When a (010)-oriented surface of In2PSb in P21/m, no. 11 (8.3 Å film) is calculated with HSE06 (remark: doubtful), the DOS within ~0.2 eV of E_F is 0.349 states/eV per atom.
When a (010)-oriented surface of GaAl3N2P2 in Cm, no. 8 (3.5 Å film) is calculated with PBEsol, the EA is 3.2 eV.